Simulation summary

Sn2Co (I4/mcm, #140); DFT (PBEsol); c-axis resistivity–mean free path product 19.69 10⁻¹⁶ Ω m²
Zn3AuCu2 (P4/mmm, #123), keeping the Pt2AuZn3 lattice; DFT (PBEsol); c-axis resistivity–mean free path product 10.06 10⁻¹⁶ Ω m²
MoZr2 (P-3m1, #164); DFT (PBEsol); c-axis resistivity–mean free path product 8.140 10⁻¹⁶ Ω m²
Ca2ZnSnN (P4/mmm), on the lattice of Ca2MgSnN; DFT (PBEsol); c-axis resistivity–mean free path product 10.64 10⁻¹⁶ Ω m²
ordered MgGe0.5Sn0.5 (I4/mmm, #139); optB86b-vdW; c-axis resistivity–mean free path product 10.29 10⁻¹⁶ Ω m²
Al2VZr (P4/mmm, #123); DFT (r2SCAN); c-axis resistivity–mean free path product 13.17 10⁻¹⁶ Ω m²
ZnInMg2Sr (I4mm, #107); DFT (r2SCAN); c-axis resistivity–mean free path product 11.85 10⁻¹⁶ Ω m²
Ag3Pt2Sr (P6/mmm, #191); DFT (r2SCAN); c-axis resistivity–mean free path product 10.09 10⁻¹⁶ Ω m²
ZnPt3 (I4/mmm, #139), keeping the Ir3Zn lattice; DFT (PBEsol); c-axis resistivity–mean free path product 13.46 10⁻¹⁶ Ω m²
GaAlNAs (P3m1), at 3 GPa; r²SCAN+D3(BJ)-ATM (remark: doubtful); c-axis resistivity–mean free path product 98.53 10⁻¹⁶ Ω m²
PdMo2Hf3 (P4/mmm, #123); DFT (r2SCAN); c-axis resistivity–mean free path product 14.58 10⁻¹⁶ Ω m²
Hf2C (P42/mnm, #136); DFT (PBEsol); c-axis resistivity–mean free path product 10.39 10⁻¹⁶ Ω m²